Computed values

Within PET-OMAD-S (machine-learned potential), KBe<sub>4</sub>As<sub>3</sub> in #123 is found to have a lowest optical phonon at the zone centre (negative if imaginary) of 82.07 cm⁻¹.
Within DFT-LDA, Hf<sub>3</sub>MnPd<sub>12</sub> in #123 (+4.5% shear strain between [001] and [110]) is found to have a net magnetic moment of 0.27 μB per atom.
HfO<sub>3</sub> in #63 (+1% biaxial strain in the (010) plane, other dimensions held) was studied in r2SCAN+D3(BJ), where its onset of strong absorption (10 per μm) equals 6.352 eV, its reflectance at 589 nm equals 11.25 %, its refractive index at 589 nm equals 2.009, its extinction coefficient at 589 nm equals 0.000, its refractive index at 193 nm equals 2.687 and its extinction coefficient at 193 nm equals 0.192.
Hf<sub>2</sub>CoIn in #123 (spins ferromagnetic) was studied in DFT (PBEsol), where its volume equals 18.1 Å³ per atom.
HfZrSi<sub>2</sub>C<sub>4</sub> in #156 was studied in DFT (PBEsol), where its hole mass (harmonic mean over directions) equals 0.990 m_e and its median energy of the optical transitions equals 2.873 eV.
epsilon-Ti2N in P42/mnm was studied in HSE06 hybrid DFT, where its calculated band gap equals 0.00 eV.
Within HSE06 hybrid DFT, orthorhombic bismuth selenide (-0.75% uniaxial strain along [010]) is found to have a calculated band gap of 1.53 eV. Measurements on unstrained Bi2Se3 (tetradymite, R-3m) find a band gap of 0.27 eV (298 K).
Within GW (G₀W₀@r2SCAN), Ca<sub>2</sub>Ti<sub>2</sub>S<sub>3</sub>O<sub>3</sub> in #42 is found to have a calculated band gap of 1.84 eV.
Within PET-OMat-S (machine-learned potential), Fe6Al2N in P4/mmm is found to have a volume of 11.1 Å³ per atom.
Within r2SCAN+rVV10, C<sub>20</sub>H<sub>10</sub>N<sub>2</sub> in #2 (at 2 GPa) is found to have a mean electron effective mass of 2.27 electron masses.
GaAlPAs in #25 (-3% biaxial strain in the (001) plane) was studied in sX-LDA, where its calculated band gap equals 1.25 eV.
V<sub>4</sub>FeZn in #123 was studied in r2SCAN-L, where its net magnetic moment equals 0.01 μB per atom.